## amorphous In-Ga-Zn oxide (In:Ga:Zn = 1:2:1), Zn atom (bonded to 4 O; to 5 O without the defect; 2.46 Å from the defect) at an O vacancy (charge +2; the missing O was bonded to 2 Ga and 2 Zn; nearest metals Ga at 2.1 Å, Zn at 2.2 Å, Zn at 2.5 Å, Ga at 2.6 Å and Ga at 3.4 Å)
LAK on r2SCAN geometries results
remark: such values missed their lab check; a learned potential made the glass
QCC C_Q for Zn-67: 21.3 MHz

## amorphous oxide of In and Zn in the atomic ratio 1:5, Zn atom (bonded to 4 O; 2.58 Å from the defect) at interstitial H (charge +1; as a hydroxyl; nearest metals Zn at 2.2 Å, Zn at 2.3 Å, Zn at 2.4 Å, Zn at 2.5 Å and Zn at 2.6 Å)
LAK on r2SCAN geometries results
remark: such values missed their lab check; a learned potential made the glass
QCC C_Q for Zn-67: 12.9 MHz

## amorphous Ga-Zn oxide (Ga:Zn = 1:2), Zn atom (bonded to 4 O; to 3 O without the defect; 3.81 Å from the defect) at an O vacancy holding one H (charge +1; as H on metal; the missing O was bonded to 1 Ga and 3 Zn; nearest metals Ga at 1.9 Å, Zn at 2.0 Å, Zn at 2.5 Å, Zn at 2.6 Å and Zn at 3.5 Å)
r2SCAN results
remark: such values missed their lab check; a learned potential made the glass
QCC C_Q for Zn-67: -19.9 MHz
EFG asymmetry parameter η: 0.86

## amorphous oxide of Ga and Zn in the atomic ratio 1:1, Zn atom (bonded to 4 O; 3.90 Å from the defect) at interstitial H (charge -1; as H on metal; nearest metals Zn at 1.6 Å, Zn at 1.7 Å, Ga at 3.2 Å, Ga at 3.2 Å and Ga at 3.5 Å)
r2SCAN results
remark: such values missed their lab check; a learned potential made the glass; usually not the lowest form at this charge; includes a lasting rearrangement of the glass
QCC C_Q for Zn-67: 25.2 MHz
EFG asymmetry parameter η: 0.32

## amorphous oxide of In and Zn in the atomic ratio 1:3, Zn atom (bonded to 4 O; 3.08 Å from the defect) at an O vacancy holding one H (charge -1; as H on metal; the missing O was bonded to 1 In and 3 Zn; nearest metals Zn at 1.3 Å, In at 2.0 Å, Zn at 2.1 Å, Zn at 2.3 Å and Zn at 3.1 Å)
r2SCAN results
remark: such values missed their lab check; a learned potential made the glass; it may ionize in a larger cell; metals trap two of the electrons, and in HSE06 such forms are almost never as stable as charge +1
QCC C_Q for Zn-67: 14.8 MHz
EFG asymmetry parameter η: 0.43

## amorphous In-Ga-Zn oxide (In:Ga:Zn = 2:1:3), Zn atom (bonded to 5 O; 3.65 Å from the defect) at interstitial H (charge -1; as H on metal; nearest metals Zn at 1.7 Å, Zn at 1.9 Å, Zn at 2.5 Å, Zn at 2.8 Å and Zn at 3.1 Å)
LAK on r2SCAN geometries results
remark: such values missed their lab check; a learned potential made the glass; usually not the lowest form at this charge; includes a lasting rearrangement of the glass
QCC C_Q for Zn-67: 26.2 MHz

## amorphous In-Ga-Zn oxide (In:Ga:Zn = 1:1:2), Zn atom (bonded to 4 O; 2.24 Å from the defect) at an O vacancy (charge +2; the missing O was bonded to 4 Zn; nearest metals Zn at 1.9 Å, Zn at 2.2 Å, Zn at 2.4 Å, Zn at 2.7 Å and Zn at 2.9 Å)
r2SCAN results
remark: such values missed their lab check; a learned potential made the glass
QCC C_Q for Zn-67: 28.1 MHz
EFG asymmetry parameter η: 0.67

## amorphous oxide of In and Zn in the atomic ratio 2:1, Zn atom (bonded to 4 O at 1.89 to 2.12 Å), no defects, quench #6
LAK on r2SCAN geometries results
remark: such values missed their lab check; a learned potential made the glass
QCC C_Q for Zn-67: -30.0 MHz

## amorphous In-Ga-Zn oxide (In:Ga:Zn = 5:1:3), Zn atom (bonded to 5 O; to 4 O without the defect; 2.56 Å from the defect) at interstitial H (charge +1; as a hydroxyl; nearest metals Zn at 2.6 Å, In at 2.6 Å, In at 2.7 Å, In at 2.7 Å and In at 2.8 Å)
HSE06 on r2SCAN geometries results
remark: such values missed their lab check; a learned potential made the glass
QCC C_Q for Zn-67: 29.4 MHz

## amorphous InGaZnO4 of low density (5.53 g/cm³), Zn atom (bonded to 4 O; 3.99 Å from the defect) at two interstitial H from a split H2 (charge 0; as one H on metal and a hydroxyl; the metals nearest to either H are Zn at 1.6 Å, Ga at 2.4 Å, Zn at 2.5 Å, Ga at 2.6 Å and Zn at 2.7 Å)
r2SCAN results
remark: such values missed their lab check; a learned potential made the glass
QCC C_Q for Zn-67: -20.9 MHz
EFG asymmetry parameter η: 0.89

## a-InGaZnO (In:Ga:Zn = 2:2:1), Zn atom (neighbours O at 1.85, 1.93, 2.03 and 2.15 Å; nearest metal Ga at 2.71 Å; 2.89 Å from the defect) at interstitial H (charge +1; as a hydroxyl; nearest metals In at 2.7 Å, Zn at 2.9 Å, In at 3.0 Å, Zn at 3.0 Å and In at 3.0 Å)
r2SCAN results
remark: such values missed their lab check; a learned potential made the glass; includes a lasting rearrangement of the glass
QCC C_Q for Zn-67: -33.2 MHz
EFG asymmetry parameter η: 0.58

## a-InGaZnO (In:Ga:Zn = 5:1:6), Zn atom (bonded to 4 O; 2.51 Å from the defect) at interstitial H (charge +1; as a hydroxyl; nearest metals Zn at 2.5 Å, Zn at 2.5 Å, Zn at 2.5 Å, Zn at 2.6 Å and Zn at 2.8 Å)
r2SCAN results
remark: such values missed their lab check; a learned potential made the glass; includes a lasting rearrangement of the glass
QCC C_Q for Zn-67: 18.5 MHz
EFG asymmetry parameter η: 0.73